1. GaAu2Mg (space group Fm-3m): LDA near-Fermi-level density of states (DOS, window half-width ≈ 0.2 eV) 0.282 states/eV per atom, ⟨vF⟩ 10.96 10⁵ m/s, isotropic shear modulus μ (Hill approximation) 12.19 GPa, Young's modulus (Voigt–Reuss–Hill average) 35.31 GPa, single-crystal elastic constant C11 115.2 GPa, single-crystal elastic constant C12 114.2 GPa